RPBE//r²SCAN+rVV10 run on HfF4(100) with an extra HfF4 formula unit, ligand transfer F* + HCl → Cl* + HF, which hands Cl to the added Hf atom (originally bonded to 6 F), 1.52 nm² cell (remark: r2SCAN+rVV10 missed its lab check on barriers; a more strongly bound state lies off this path) finished: highest overall barrier between any state and a later state, with the desorption step counted = 0.43 eV
HSE06 hybrid DFT run on 4H-SiC, S-vacancy pair (SC–VSi), in its lowest form at each charge (remark: the spin is unsure; its two charges lie on unlike sites or axes; not checked against measurements) finished: (0/-) CTL above the VBM = 1.85 eV, d(ET − EV)/dp, 0/-1 level = 2 meV/GPa, rate of change with pressure of EC − ET for the (0/-1) level = 0 meV/GPa
PW6B95-D3(BJ)//ωB97X-D3(BJ) run on gas-phase formation of Sn(C2H5)2(CH3)2 and Zn(C2H5)(CH3) from Sn(C2H5)(CH3)3 and Zn(C2H5)2 via ligand exchange (remark: not checked against measurements) finished: activation enthalpy at 298 K relative to the separated reactants on the singlet surface = 121.4 kJ mol⁻¹
r²SCAN+rVV10 run on Cr-doped rocksalt GaN with 4.17% of the cation sites substituted, stress-free, one quasi-random Ga46Cr2N48 cell finished: CN_eff(Ga) = 6.0, average length of bonds to Ga = 2.104 Å, CN_eff(Cr) = 6.0, average length of bonds to Cr = 2.103 Å, CN_eff(N) = 6.0, average length of bonds to N = 2.104 Å
r²SCAN+rVV10 run on single-layer MoS2 with one upper-sublayer S vacancy per 16 upper-sublayer S atoms, etch step CH3F(g) → CH3 (near the surface, with no covalent bond to it) + F (on 2 Mo) (CH3F breaking its C-F bond), 1.40 nm² cell finished: scissile F–C bond length in the transition structure = 1.84 Å, transition-state imaginary frequency ν‡ (lower limit) = 554 1/cm
r²SCAN+rVV10 run on hydroxylated HfO2(-111) of the monoclinic phase, with 2.3 terminal and 2.3 bridging OH groups per nm², reaction OH* + H2O2 → OOH* + H2O (surface group's replacement), 1.31 nm² cell (remark: the reference surface relaxed to a lower form; the surface rearranged as it relaxed) finished: zero-point energy correction to the activation barrier from the adsorbed state = -0.01 eV, vibrational zero-point contribution to the saddle-point energy relative to the reactants at infinite separation = 0.05 eV, ΔZPE (separated reactants → separated products) = -0.04 eV
r2SCAN meta-GGA run on amorphous 1:4:1 indium-gallium-zinc oxide, O atom (bonded to 1 In, 1 Ga and 1 Zn; 3.76 Å from the defect) at interstitial H (charge +1; as a hydroxyl; nearest metals Ga at 2.3 Å, In at 2.8 Å, Ga at 3.0 Å, Zn at 3.1 Å and Ga at 3.2 Å) (remark: not checked against measurements; a learned potential made the glass; includes a lasting rearrangement of the glass; without the cell's charged background, about 0.2 eV higher per unit of positive charge; with the core hole its sign may differ) finished: initial-state O 1s core-level binding energy shift relative to the O average in the defect-free film = -0.56 eV, ΔEB(O 1s, initial state) with respect to the same site in the defect-free cell = 0.01 eV
optB88-vdW//rev-vdW-DF2 run on reaction Ti(N(CH3)2)2(NH2)(Cp)* → Ti(HN(CH3)2)(N(CH3)2)Cp(NH)* on N/Ti-terminated TiN(100) (remark: the same calculation in rev-vdW-DF2 missed its lab check; further bonds break past the saddle) finished: reaction barrier measured from the adsorbed reactant = 1.61 eV